First-principles data

[r2SCAN+SOC] Zr-Hg compound Zr5Hg (space group P4/mmm): enthalpy of formation = -0.1 eV atom⁻¹
[DFT (LDA)] Cs2H2FCl3 (space group Fmm2): enthalpy of formation = -1.7 eV atom⁻¹
[DFT-PBEsol] InAlB2P4 (space group Pmm2): enthalpy of formation = -0.1 eV atom⁻¹
[DFT-PBEsol] magnesium mercury zinc telluride (Mg2HgZnTe4) (space group Pmm2): enthalpy of formation = -0.5 eV atom⁻¹
[rev-vdW-DF2] Cd-Y-Al-In compound Cd3Y6Al2In (space group Immm) (remark: doubtful: it includes the strain energy of another functional's geometry): enthalpy of formation = -0.4 eV atom⁻¹
[DFT-r2SCAN] yttrium aluminum gallium carbide (Y6AlGaC2) (space group Fm-3m): enthalpy of formation = -0.6 eV atom⁻¹
[DFT-PBEsol] KCd2InTe2Se2 (space group Fmm2): enthalpy of formation = -0.5 eV atom⁻¹
[DFT-HSE06] Ag-Cu compound AgCu2 (space group I4/mcm) (remark: doubtful: it includes the strain energy of another functional's geometry): enthalpy of formation = 0.4 eV atom⁻¹
[DFT-PBEsol] barium cobalt silicide (BaCo2Si2) (space group I4/mmm): enthalpy of formation = -0.5 eV atom⁻¹
[DFT-HSE06] cesium lead antimonide (CsPbSb) (space group R3m) (remark: doubtful: it includes the strain energy of another functional's geometry): enthalpy of formation = -0.4 eV atom⁻¹
[MS1] titanium nickel gallium carbide (Ti4NiGaC2) (space group P-6m2): enthalpy of formation = -0.7 eV atom⁻¹
[DFT-HSE06] NbNiCu2 (space group P4mm): enthalpy of formation = 0.1 eV atom⁻¹
[DFT-r2SCAN] Ti-Ir-Rh compound Ti2IrRh (space group Fm-3m): enthalpy of formation = -0.8 eV atom⁻¹
[DFT-PBEsol] LaPtAsO (space group P4/nmm): enthalpy of formation = -1.9 eV atom⁻¹
[DFT-HSE06] Ti-Ir-Ga compound TiIr2Ga (space group I4/mmm): enthalpy of formation = -1.0 eV atom⁻¹
[SevenNet-l3i5 (machine-learned potential)] Ag-Au-Cu-Sn compound AgAuCu2Sn8 (space group I4/mmm): enthalpy of formation = 0.0 eV atom⁻¹
[DFT-PBEsol] PbGe2Si5 (space group Pmm2): enthalpy of formation = 0.2 eV atom⁻¹
[PET-OMat-S (machine-learned potential)] gallium aluminum antimonide (Ga2AlSb3) (space group C2221): enthalpy of formation = -0.1 eV atom⁻¹
[WC] barium magnesium oxide (BaMgO2) (space group P3121): enthalpy of formation = -2.7 eV atom⁻¹
[RPA@r2SCAN] V-Cr-Mn compound V4CrMn (space group P4/mmm): enthalpy of formation = -0.1 eV atom⁻¹
[PET-OMAD-S (machine-learned potential)] beryllium cadmium sulfide (BeCd3S4) (space group I-42m): enthalpy of formation = -0.7 eV atom⁻¹
[PET-OMat-S+D3(BJ) (machine-learned potential)] Li4Zr2Se3S3 (space group Cm): enthalpy of formation = -1.4 eV atom⁻¹
[DFT-HSE06] Nb-Mo compound NbMo6 (space group R-3m): enthalpy of formation = -0.1 eV atom⁻¹
[DFT-PBEsol] Hf-Rh-Pt-Pd compound HfRhPtPd (space group Pmmm): enthalpy of formation = -0.9 eV atom⁻¹